Calculated properties

[PBEsol] In4Sn4BiSb3 (space group P-43m) (remark: doubtful: the cell and its end members may not have kept one structure): InSnBi–InSnSb mixing energy (F-43m endmembers as reference) = -0.182 meV/atom
[PBEsol] Bi3In4SbSn4 (space group P-43m) (remark: doubtful: the cell and its end members may not have kept one structure): InSnBi–InSnSb mixing energy (F-43m endmembers as reference) = -0.134 meV/atom